{"formula": "Si-rich hydrogenated amorphous silicon nitride (a-SiN:H, 13 at.% H, Si52N56H16 supercell)", "case": "reaction Si-N + HF → Si-F + H-N of one molecule with one Si-N bond, attack on Si with 3 N and 1 Si neighbours at one 1.75 Å bond chosen for a low-lying transition state, the departing N joined to 3 Si at 113° and 116° to the bond", "xc": "rev-vdW-DF2 on r²SCAN+rVV10 geometries", "remark": "the same calculation in r2SCAN+rVV10 missed its lab check on reaction energies; the glass is a bond-switching model; the attacked bond doesn't fully break", "energy of reaction from the separated gas molecule and glass, negative when energetically favored [eV]": -0.81}
{"formula": "reaction TiBr4* + SiCl3* → TiBr3* + SiBrCl3* on Si/Ti-terminated C54-TiSi2(131) (axes a < b < c)", "xc": "r²SCAN+rVV10//rev-vdW-DF2", "remark": "this method puts whole depositions too far uphill", "ΔE_rxn (species adsorbed separately) [eV]": 1.58}
{"formula": "amorphous SiO2 with 4.1 OH per 100 Å² of surface", "case": "reaction Ru(acac)2(CO)2 → Ru(acac)2(CO)* + CO (Ru(acac)2(CO)2 = bis(acetylacetonato)dicarbonylruthenium), 1.45 nm² periodic slab model", "xc": "r²SCAN+rVV10", "remark": "not checked against measurements; one patch of a glass that a learned potential made; the slab has a lower form", "reaction energy before product desorption, relative to the separated reactants [eV]": 0.22, "reaction energy to the fully separated products, referenced to the separated reactants [eV]": 0.46, "ΔE_des (gaseous product) [eV]": 0.24}
{"formula": "reaction Cu(hfac)2* + O* → Cu(CF3C(O)CC(CF3)O)(hfac)* + OH* on Cu(111)", "case": "hfac: hexafluoroacetylacetonate", "xc": "optB88-vdW//rev-vdW-DF2", "remark": "this method puts whole depositions too far uphill", "ΔE_rxn (species adsorbed separately) [eV]": -0.12}